First-principles data

## reaction cymene* → cyclo[C(C(CH3)2)CHCHC(CH3)CHCH]* + H* on Ru(10-11), cymene: p-cymene
RPBE//rev-vdW-DF2 results
forward activation barrier from the adsorbed reactant: 0.34 eV
TS energy vs. gas-phase reactant: -0.22 eV

## Mo(CH3)Cl(a) → Mo(CH3)(a) + Cl(a) on the Mo(110) facet
optB88-vdW//rev-vdW-DF2 results
remark: the same calculation in rev-vdW-DF2 missed its lab check; an earlier saddle may be higher
forward activation barrier from the adsorbed reactant: 0.38 eV